We ran LDA on Sr3Sc2Si3O12 [Ia-3d] (compare: mixture) and found that its volume V calculated within the local density approximation (LDA) is 11.85 Å^3/atom and its E_form calculated within the LDA is -3.517 eV per atom.
We ran LDA on Cu2MgO4 [Fd-3m] (compare: mixture) and found that its volume V calculated within the local density approximation (LDA) is 9.90 Å^3/atom, its E_form calculated within the LDA is -1.257 eV per atom and its largest atomic magnetic moment in the local density approximation is 0.87 μB.
We ran LDA on LiSr2FeN2 [P42/mnm] (compare: mixture) and found that its volume V calculated within the local density approximation (LDA) is 16.56 Å^3/atom, its E_form calculated within the LDA is -0.653 eV per atom and its largest atomic magnetic moment in the local density approximation is 0.68 μB.
When CsLa2CuSe6 [C2/c] (compare: mixture) is calculated with LDA, the volume V calculated within the local density approximation (LDA) is 27.64 Å^3/atom and the E_form calculated within the LDA is -1.304 eV per atom.